Computed values

Q: What does r2SCAN ΔSCF on r2SCAN+rVV10 geometries give for a surface F atom (bonded to Hf; 0.5 Å below the adsorbate-free surface's top heavy atom) beside intact adsorbed PH3 on fluorinated m-HfO2(-111) slab with 18.3 F atoms per nm² of surface (coverage 0.76 per nm²) (remark: its lab check passed, but had no case like this; the surface is metastable, as it has a lower form; a bond of the surface opens)?
A: The core-level F 1s binding energy (from the vacuum level of the adsorbate-free surface, calibrated to one measured line) is 691.19 eV.